DFT results

With transition-state theory on r2SCAN+rVV10, we obtain for dimethylbis(methylcyclopentadienyl)hafnium adsorbed on a-SiO₂ with a surface OH coverage of 4.1 per nm² (1.45 nm² cell) (remark: not checked against measurements; one patch of a glass that a learned potential made; the slab has a lower form) a Arrhenius activation energy of molecular desorption (250 °C) of 0.93 eV, a log10 of the prefactor of molecular desorption in s⁻¹ (250 °C) of 17.3, a log10 of the rate constant of molecular desorption in s⁻¹ (150 °C) of 6.3, a log10 of the rate constant of molecular desorption in s⁻¹ (250 °C) of 8.4, a log10 of the rate constant of molecular desorption in s⁻¹ (350 °C) of 9.8 and a log10 of the rate constant of molecular desorption in s⁻¹ (450 °C) of 10.8.

With transition-state theory on optB88-vdW//r2SCAN+rVV10, we obtain for RuO4 adsorbed on a full inhibitor layer of trichloro(propyl)silane (bound by Si(nPr)Cl3 → SiC3H7Cl* + 2 Cl*; 1.3 per nm²) on bare Ru(0001) (1.57 nm² cell) (remark: not checked against measurements; with estimated vibrations) a Arrhenius activation energy of molecular desorption (250 °C) of 4.15 eV, a log10 of the rate constant of molecular desorption in s⁻¹ (150 °C) of -31.7, a log10 of the rate constant of molecular desorption in s⁻¹ (250 °C) of -22.2 and a log10 of the rate constant of molecular desorption in s⁻¹ (350 °C) of -15.8.

With transition-state theory on optB88-vdW//r2SCAN+rVV10, we obtain for (cyclopentadienyl)tris(dimethylamido)hafnium adsorbed on a full inhibitor layer of methanesulfonic acid (bound by MeSO3H + NH2* → CH3SO3* + NH3; 3.4 per nm²) on amorphous Si3N4 with 4.3 NH2 and 4.3 NH per nm² (1.16 nm² cell) (remark: not checked against measurements; one patch of a glass that a learned potential made; the slab has a lower form; with estimated vibrations) a Arrhenius activation energy of molecular desorption (250 °C) of 0.91 eV, a log10 of the rate constant of molecular desorption in s⁻¹ (150 °C) of 8.2, a log10 of the rate constant of molecular desorption in s⁻¹ (250 °C) of 10.3 and a log10 of the rate constant of molecular desorption in s⁻¹ (350 °C) of 11.7.